Calculated properties

| crystal | space group | system | method | remark | result |
|---|---|---|---|---|---|
| thermal atomic layer deposition of Mo on Mo(110) from Mo(CO)₆ and CH₃OH, with Mo(CO)₆ dosed first | - | doses: 10 Pa for 2 s then 100 Pa for 10 s, with 5 s purges | a mean-field microkinetic model on optB88-vdW//rev-vdW-DF2 (worse than guessing on published processes) | this model missed its lab check; the model has no sink for the precursor's carbon, so any that stays limits growth; saturation is unsure, as dense layers rebuild the surface; unlimited, CVD-like growth from an endless supply of gas, with solid C favoured | net Mo growth per cycle (200 °C) 280 atoms/nm² |
| α-quartz SiO2 | P3221 | Hf on Si's site next to interstitial Cu, charge +1 | DFT-r2SCAN | - | Bader charge of Si (mean over 2 atoms 3.8 Å from the defect's centre) 3.25 e; Bader charge of Si (mean over 3 atoms 4.1 Å from the defect's centre) 3.26 e; Bader charge of O (one atom 5.2 Å from the defect's centre) -1.62 e |
| a 4-atom Sn cluster on bare GaAs(110) | - | unreacted with the surface | rev-vdW-DF2 | the same calculation in r2SCAN+rVV10 missed its lab check; the flat form isn't level | energy of the heaped or upright form less the flat-lying form 0.01 eV |
| the reaction Mo((CH3)3CN)(N(CH3)2)2* → Mo((CH3)3CN)(N(CH3)2)* + N(CH3)2* on Si-terminated Mo5Si3(110) | - | - | optB88-vdW//rev-vdW-DF2 | the same calculation in rev-vdW-DF2 missed its lab check; the barrier may be too low, as DFT didn't follow the whole path | activation barrier from the adsorbed reactant 0.05 eV |
| amorphous Ga2O3 | - | Ga atom (bonded to 5 O; 3.41 Å from the defect) at interstitial H (charge -1; as a hydroxyl; nearest metals Ga at 2.4 Å, Ga at 2.5 Å, Ga at 2.6 Å, Ga at 2.6 Å and Ga at 2.9 Å) | DFT-r2SCAN | such values missed their lab check; a learned potential made the glass; metals trap two of the electrons; includes a lasting rearrangement of the glass; the sign means little, as η is near 1 | quadrupole coupling C_Q of ⁷¹Ga -15.7 MHz; field-gradient asymmetry η 0.94 |
| gaseous SnEt2Cl | - | name: chlorodiethyltin | binary-encounter-Bethe (BEB) theory on G0W0 levels//ωB97X-D3(BJ) | not checked against measurements | electron-impact ionization rate coefficient (Maxwellian electrons, kT = 2 eV) 7.2e-16 m³/s; electron-impact ionization rate coefficient (Maxwellian electrons, kT = 3 eV) 5.2e-15 m³/s; electron-impact ionization rate coefficient (Maxwellian electrons, kT = 5 eV) 3.2e-14 m³/s; electron-impact ionization rate coefficient (Maxwellian electrons, kT = 10 eV) 1.5e-13 m³/s |
| amorphous GeS₂ network | - | reaction Ge-S + HBr → Ge-Br + H-S of one molecule with one Ge-S bond, for one representative 2.27 Å Ge–S bond, attacked Ge coordinated by 4 S, leaving S by 2 Ge, Ge–S–Ge angle 82° | r2SCAN on r2SCAN+rVV10 geometries | the same calculation in r2SCAN+rVV10 missed its lab check on reaction energies; a learned potential made the glass | reaction energy (from the free gas and the empty glass, negative if favourable) 0.13 eV |
| reaction Ru(chd)(CO)3* → Ru(CO)3* + chd* on Al-terminated RuAl(100) precovered with 1.9 CH3CH(CH2)CH3 per nm² | - | 1.61 nm² cell, chd: 1,3-cyclohexadiene | r2SCAN+rVV10//rev-vdW-DF2 | the same calculation in rev-vdW-DF2 missed its lab check on clean surfaces' barriers; a lower path may have been missed; any barrier to entering the layer is left out; DFT didn't follow the whole path | energy of the transition state relative to the gas-phase reactant -0.70 eV |
| zinc-blende ZnTe | - | platinum incorporated on the zinc sublattice (PtZn) | G0W0 from r2SCAN + r2SCAN+rVV10 relaxation energies | spin-orbit coupling matters here, and is left out; less sure for a partly filled d or f shell; not converged with the cell's size; not checked against measurements | transition level above valence band (-1/-2) 1.93 eV |
| Al(C₂H₅)I* → Al(C₂H₅)* + I* step on a θ-CuAl₂(101) slab with mixed Al/Cu termination | - | - | optB88-vdW//rev-vdW-DF2 | the same calculation in rev-vdW-DF2 missed its lab check | activation barrier from the adsorbed reactant 0.31 eV |
| bilayer of GaSe-type Ga2SSe (Se-Ga-Ga-S from the bottom) on SnS2 in AbC CbbC stacking | - | sites labeled bottom to top, uppercase for anions and lowercase for cations, strained to the same lattice parameter | optB86b-vdW | not checked against measurements; sensitive to the choice of valence shells | energy relative to AbC AccA stacking 74.89 meV per unit cell; interlayer spacing between the facing atomic planes 3.751 Å |
| aqueous oxidation of the Si-Si bond of SiF3-SiH2PH2 (a cluster model of phosphorus-doped silicon) by H2O2 | - | stepwise oxidation mechanism, 3 additional explicit waters, etchant concentration 1 mol/L | r2SCAN-D4/SMD//B3LYP-D4 | this method missed its lab check; the change with temperature is unreliable | log10 of the Eyring rate per bond in s⁻¹ (80 °C, 1 mol/L of etchant) 6.6 |
| the reaction Co(Me-amd)2(g) + 2 SiH4(g) → CoSi2(s) + C2H4(g) + C2H2(g) + 4 HCN(g) + 8 H2(g) | - | Me-amd: N,N'-dimethylacetamidinate | ωB97M(2) with measured sublimation enthalpies and rev-vdW-DF2's formation energy of the solid | the same calculation in ωB97M-V missed its lab check | reaction enthalpy at 298 K 5.46 eV |
| amorphous phase of In-Ga-Zn-O with 4:1:1 cation stoichiometry | - | O atom (bonded to 3 In and 1 Ga; 2.84 Å from the defect) at interstitial H (charge -1; as H on metal; nearest metals Zn at 1.8 Å, In at 1.8 Å, Zn at 3.2 Å, Ga at 3.4 Å and Ga at 3.7 Å) | DFT-r2SCAN | such values missed their lab check; a learned potential made the glass; usually not the lowest form at this charge; includes a lasting rearrangement of the glass; the sign means little, as η is near 1 | quadrupole coupling C_Q of ¹⁷O -2.81 MHz; field-gradient asymmetry η 0.97 |
| InSb (F-43m) with Te on 3.12% of the Sb sites (4.5×10²⁰ cm⁻³) | - | periodic array of neutral dopants, at the undoped r2SCAN+rVV10 lattice, no spin-orbit coupling | HSE06 on r2SCAN geometries | not checked against measurements | number of free electrons per dopant 1; theoretical band gap of the undoped host 0.317 eV |
| Si-doped cubic BN (F-43m) with 6.25% of the N sites substituted (5.3×10²¹ cm⁻³) | - | ordered doping, neutral -43m-symmetry centers, lattice parameters constrained to undoped r2SCAN values, excluding spin-orbit coupling | DFT-r2SCAN | not checked against measurements; another form is close in energy, and other methods may prefer it; its carriers are neither clearly free nor bound | shift of the conduction band edge on doping (aligned at the host's cores) 0.033 eV; spectral weight kept by the conduction band edge 95 %; share of the conduction band edge on Si 8.0 %; spin splitting of the conduction band edge (minority minus majority) 0.075 eV |